DFT results

Ca2MnGeO6 in P2_1/c was studied in r²SCAN+U, where its effective DOS N_v (T = 300 K) equals 4.1e+20 cm⁻³, its separation of the two highest valence bands in the VBM spin channel equals 0.00 eV and its depth of the opposite-spin valence-band top below the VBM equals 0.03 eV. KCuPuBr5 in C2/c was studied in r²SCAN+rVV10, where its effective DOS N_v (T = 300 K) equals 2.9e+20 cm⁻³, its separation of the two highest valence bands in the VBM spin channel equals 0.00 eV and its depth of the opposite-spin valence-band top below the VBM equals 0.15 eV. Ag3Fe(CN)6 in P-31m was studied in r2SCAN meta-GGA, where its effective DOS N_v (T = 300 K) equals 2.6e+20 cm⁻³, its separation of the two highest valence bands in the VBM spin channel equals 0.00 eV and its depth of the opposite-spin valence-band top below the VBM equals 0.07 eV. Cs2GaNpBr6 in C2/m was studied in r²SCAN+rVV10, where its effective DOS N_v (T = 300 K) equals 3.6e+19 cm⁻³, its separation of the two highest valence bands in the VBM spin channel equals 0.18 eV and its depth of the opposite-spin valence-band top below the VBM equals 1.02 eV.